First-principles data

In the lab, Mn4N (Pm-3m) shows an ordered moment of 3.53 μB (antiperovskite, powder, for Mn, 300 K, corner site Mn(I), neutron diffraction).
Task: estimate the r²SCAN result for cubic Mn<sub>4</sub>N (#221).
Answer: density of states at the Fermi level 0.804 states/eV per atom, spin polarisation near the Fermi level 36.97 % and largest spin moment on one atom 3.412 μB

Q: What does PET-OMat-S (machine-learned potential) give for tetragonal Pt<sub>2</sub>CoSi<sub>6</sub> (#139)?
A: The shear modulus (Hill average) is 24.80 GPa, the Young's modulus (Hill average) is 70.48 GPa, the elastic constant C11 is 206.4 GPa, the elastic constant C12 is 92.19 GPa, the elastic constant C13 is 136.9 GPa and the elastic constant C33 is 204.1 GPa.

Q: What does optB88-vdW give for cubic Al<sub>5</sub>AgS<sub>8</sub> (#216) (pressure: 3 GPa)?
A: The mean electron mass is 0.23 m_e.

Task: estimate the HSE06@PBE result for ilmenite BiNaO<sub>3</sub> (#148).
Answer: theoretical smallest direct gap 2.710 eV

Q: What does PBE give for monoclinic Ir<sub>2</sub>B<sub>3</sub> (#12) (-1.5% [001] uniaxial strain)?
A: The volume is 10.2 Å³/atom.

Q: What does PBE+D3 give for PbCd4S4Se (I-4m2) (+1.5% biaxial strain in the (100) plane)?
A: The mean electron mass is 0.20 m_e.

Q: What does SevenNet-0 (machine-learned potential) give for Y4AlN5 (I4/mmm)?
A: The shear modulus (Hill average) is 94.60 GPa, the Young's modulus (Hill average) is 237.3 GPa, the elastic constant C11 is 283.9 GPa, the elastic constant C12 is 93.81 GPa, the elastic constant C13 is 102.7 GPa and the elastic constant C33 is 282.7 GPa.

Task: estimate the SCAN result for L11 CuPt (#166) (remark: doubtful).
Answer: density of states within about 0.2 eV of the Fermi level 0.388 states/eV per atom

Task: estimate the LDA result for B3 BeSe (+2% [110] uniaxial strain).
Answer: volume 16.7 Å³/atom

Task: estimate the PBE result for tetragonal ZrAl<sub>2</sub>BaO<sub>6</sub> (#123).
Answer: hole mass (harmonic mean over directions) 1.869 m_e

Task: estimate the HSE06@PBE result for trigonal Ge<sub>2</sub>SbAsTe<sub>5</sub> (#156) (remark: doubtful: the k-points may have missed a band edge, or a crossing of bands).
Answer: theoretical band gap 0.39 eV

Task: estimate the PBE result for Ba2ZrPbO6 (Fm-3m) (-1% biaxial strain in the (001) plane).
Answer: density 7.187 g/cm³, mean distance to the nearest neighbour 2.275 Å, shortest distance from O to its first shell of neighbours 2.078 Å, longest distance from O to its first shell of neighbours 2.202 Å and strain normal to the (001) plane 0.651 %